Simulation summary

| crystal | space group | case | method | remark | a_iso(²⁷Al) [MHz] | axial part b of the aluminum-27 hyperfine interaction (A∥ = A_iso + 2b) [MHz] |
|---|---|---|---|---|---|---|
| hexagonal GaN | - | Al dopant on a Ga site neighboring a Cd dopant on a Ga site, charge 0, spin 1/2, about Cs symmetry, nucleus: Al with 4 N at 1.85 to 1.91 Å, part of the defect, 3.38 Å from the atom with the most spin | PBEsol on HSE06 geometries | the isotropic part lacks core polarization | -1.80 | -0.28 |
| wurtzite AlN | P63mc | Sc on Al's site next to a vacancy of N, charge 0, spin 1/2, about Cs symmetry, nucleus: Al with 4 N at 1.87 to 1.90 Å, 5.35 Å from the atom with the most spin, mean of 2 alike | r2SCAN on HSE06 geometries | the isotropic part lacks core polarization | 24.9 | 1.71 |
| alpha-Al₂O₃ | - | C dopant on an O site neighboring a C dopant on an O site, charge +1, spin 1/2, about C1 symmetry, nucleus: Al with 3 O at 1.74 to 1.80 Å and 2 C at 2.02 to 2.06 Å, 2.02 Å from the atom with the most spin | HSE06 hybrid DFT | the isotropic part lacks core polarization | 16.3 | 2.69 |
| cubic Y₂O₃ | Ia-3 | Al dopant on an Y site neighboring an Al dopant on an Y site, charge +1, spin 1/2, on the Y site with 6 O at a mean 2.28 Å and the Y site with 6 O at a mean 2.28 Å, about C1 symmetry, nucleus: Al with 5 O at 1.85 to 1.97 Å, part of the defect, 1.97 Å from the atom with the most spin | HSE06 hybrid DFT | a lower, rearranged state exists; the isotropic part lacks core polarization | -21.7 | 0.89 |
| HfZrO₄ | Pc | Al dopant on a Zr site neighboring an O monovacancy, polar orthorhombic phase, Hf and Zr in alternate (001) planes, charge 0, spin 1/2, on the O site with 2 Hf and 2 Zr at a mean 2.19 Å, about C1 symmetry, nucleus: Al with 6 O at 1.90 to 2.14 Å, part of the defect, 3.8 Å from the atom with the most spin | HSE06 hybrid DFT | the isotropic part lacks core polarization | -0.03 | 0.37 |